First-principles data

LAK on r2SCAN geometries run on amorphous phase of InGaZnO4 (270 K/ps quench), O atom (bonded to 3 In and 2 Zn; to 1 In and 2 Zn without the defect; 3.71 Å from the defect) at interstitial H (charge +1; as a hydroxyl; nearest metals Ga at 2.4 Å, Zn at 2.5 Å, Zn at 2.6 Å, In at 2.9 Å and Zn at 2.9 Å) (remark: such values missed their lab check; a learned potential made the glass; includes a lasting rearrangement of the glass) finished: ¹⁷O C_Q = -2.13 MHz